Calculated properties

- Mg3InC [Pm-3m]: PBEsol+SOC E_f 0.12 eV atom⁻¹
- WSiC₂ [P3m1, trigonal]: PBEsol E_f 0.29 eV atom⁻¹
- Sc₂AlC₂ [I4/mmm, tetragonal]: AM05 E_f -0.40 eV atom⁻¹
- Zr4C3N [Pm-3m]: LDA E_f -1.29 eV atom⁻¹